Crystal  Space group  Functional  Remark  Result  measured
CdTl₂GeTe₄  No. 121  r2SCAN and r2SCAN+rVV10  -  static dielectric constant ε_0 26.2  -
In₃AsSe₃  No. 31  HSE06 + spin-orbit coupling  -  intrinsic a-axis thermopower at 600 K -389 μV K⁻¹; intrinsic a-axis thermopower at 900 K -258 μV K⁻¹; Seebeck tensor component S_bb at 600 K without doping -888 μV K⁻¹; Seebeck tensor component S_bb at 900 K without doping -607 μV K⁻¹; thermopower S (undoped, c direction, 600 K) -756 μV K⁻¹; thermopower S (undoped, c direction, 900 K) -528 μV K⁻¹  -
ZnGe₂F₆  No. 15  r2SCAN+rVV10  without LO-TO splitting  highest-frequency Γ mode without LO–TO splitting 582 1/cm  -
TlPt2Se3  P-3m1  r2SCAN  -  average on-site IFC (Tl) 36 N/m; average on-site IFC (Pt) 223 N/m; average on-site IFC (Se) 156 N/m  -
groutite (manganese oxyhydroxide)  -  HSE06  -  electronic contribution to the dielectric constant 4.28; refractive index (RI) 2.07; double refraction 0.405; sub-bandgap reflectance 0.121; electronic polarizability 4.41 Å³ per formula unit  MnO(OH) (manganite, P21/c): refractive index = 2.25 (at 589 nm), size of the birefringence = 0.29 (single crystal, at 589 nm)
MoCa₃N₄  No. 31  r2SCAN  -  static dielectric constant ε_0 10.8  -
Co₃ScC  No. 221  r2SCAN  -  Raman efficiency of the strongest peak 0 ×10⁻⁹ per cm per sr; combined scattering efficiency of all Raman-active modes 0 ×10⁻⁹ per cm per sr  -
ScMgAg₂F₇  No. 44  r2SCAN  -  d_NN(Mg–F) 1.94 Å; d_NN(Sc–F) 2.00 Å; d_NN(Ag–F) 2.35 Å  -